First-principles data

DFT-PBEsol gives thorium disulphide in #225 a PBEsol (∂P/∂T)_V at 300 K of 2.61 MPa/K. DFT-PBEsol predicts that Zr2CN in #123 has a PBEsol (∂P/∂T)_V at 300 K of 4.48 MPa/K. DFT-PBEsol predicts that Ti2BN in #63 has a PBEsol (∂P/∂T)_V at 300 K of 4.13 MPa/K. DFT-PBEsol gives Pd3Tl2S2 in R-3m a PBEsol (∂P/∂T)_V at 300 K of 3.81 MPa/K. DFT-PBEsol gives ZrSb in P213 a PBEsol (∂P/∂T)_V at 300 K of 3.00 MPa/K. DFT-PBEsol gives diyttrium trisulfide in #12 a PBEsol (∂P/∂T)_V at 300 K of 1.48 MPa/K and an abs((∂p/∂T)_V) (PBEsol, 300 K) of 1.48 MPa/K. DFT-PBEsol predicts that NbB2 in R-3m has a PBEsol (∂P/∂T)_V at 300 K of 3.99 MPa/K. DFT-PBEsol gives CuCaSb in #189 a PBEsol (∂P/∂T)_V at 300 K of 3.99 MPa/K. DFT-PBEsol predicts that GaZnAg6 in #225 has a PBEsol (∂P/∂T)_V at 300 K of 6.83 MPa/K. DFT-PBEsol gives rock-salt nickel monohydride a PBEsol (∂P/∂T)_V at 300 K of 10.91 MPa/K. DFT-PBEsol gives PrOsC2 in Amm2 a PBEsol (∂P/∂T)_V at 300 K of 2.84 MPa/K and an absolute value of the average CLTE at 300 K, calculated with PBEsol of 6.2 ppm/K. DFT-PBEsol predicts that Zr3Ir3BeP2 in P-62m has a PBEsol (∂P/∂T)_V at 300 K of 4.81 MPa/K and an abs((∂p/∂T)_V) (PBEsol, 300 K) of 4.81 MPa/K. DFT-PBEsol predicts that TiLuN2 in #166 has a PBEsol (∂P/∂T)_V at 300 K of 5.53 MPa/K. DFT-PBEsol predicts that Sn2CoZr6 in #189 has a PBEsol (∂P/∂T)_V at 300 K of 3.00 MPa/K. DFT-PBEsol predicts that ThPrB4C4 in #83 has a PBEsol (∂P/∂T)_V at 300 K of 2.62 MPa/K and an absolute value of the average CLTE at 300 K, calculated with PBEsol of 5.0 ppm/K. DFT-PBEsol gives GaNi2Sc in #225 a PBEsol (∂P/∂T)_V at 300 K of 6.24 MPa/K. DFT-PBEsol predicts that HoCd in Pm-3m has a PBEsol (∂P/∂T)_V at 300 K of 2.25 MPa/K and an abs((∂p/∂T)_V) (PBEsol, 300 K) of 2.25 MPa/K. DFT-PBEsol gives LiCuAl in P-62m a PBEsol (∂P/∂T)_V at 300 K of 4.50 MPa/K. DFT-PBEsol predicts that zirconium tin carbide MAX phase has a PBEsol (∂P/∂T)_V at 300 K of 3.04 MPa/K and an absolute value of the average CLTE at 300 K, calculated with PBEsol of 7.4 ppm/K. DFT-PBEsol gives Be2MgN2 in #164 a PBEsol (∂P/∂T)_V at 300 K of 4.58 MPa/K. DFT-PBEsol predicts that Zn7Ag in #225 has a PBEsol (∂P/∂T)_V at 300 K of 7.33 MPa/K and a B(αV/3)² at 300 K calculated with PBEsol of 60.7 J/(m³ K²). DFT-PBEsol predicts that aluminium diboride in #191 has a PBEsol (∂P/∂T)_V at 300 K of 5.14 MPa/K. DFT-PBEsol predicts that MoTiC2 in #194 has a PBEsol (∂P/∂T)_V at 300 K of 4.48 MPa/K. DFT-PBEsol predicts that TaHf3HoC5 in #160 has a PBEsol (∂P/∂T)_V at 300 K of 4.35 MPa/K and an absolute value of the average CLTE at 300 K, calculated with PBEsol of 6.2 ppm/K. DFT-PBEsol predicts that Zr2SnSb3 in P-4m2 has a PBEsol (∂P/∂T)_V at 300 K of 3.07 MPa/K. DFT-PBEsol gives AlHoSmLi in #216 a PBEsol (∂P/∂T)_V at 300 K of 1.66 MPa/K and an abs((∂p/∂T)_V) (PBEsol, 300 K) of 1.66 MPa/K. DFT-PBEsol predicts that AlGe3Si6 in #119 has a PBEsol (∂P/∂T)_V at 300 K of 0.59 MPa/K. DFT-PBEsol predicts that AlDy2Si2 in #71 has a PBEsol (∂P/∂T)_V at 300 K of 2.92 MPa/K and an absolute value of the average CLTE at 300 K, calculated with PBEsol of 10.4 ppm/K. DFT-PBEsol predicts that erbium orthotantalate in #13 has a PBEsol (∂P/∂T)_V at 300 K of 3.75 MPa/K. DFT-PBEsol gives cubic YHO in F-43m a PBEsol (∂P/∂T)_V at 300 K of 3.34 MPa/K and an absolute value of the average CLTE at 300 K, calculated with PBEsol of 8.7 ppm/K. DFT-PBEsol gives NbSiSb in #129 a PBEsol (∂P/∂T)_V at 300 K of 3.36 MPa/K and an absolute value of the average CLTE at 300 K, calculated with PBEsol of 7.8 ppm/K.